Computed values

## Cl substituting for Co at the Σ11 (113)[1-10] symmetric tilt grain boundary in fluorite CoSi2, 1.07 solute atoms per nm²
r2SCAN results
remark: not checked against measurements
segregation energy relative to the equivalent site in bulk CoSi₂ (negative if bound), most stable site: -0.76 eV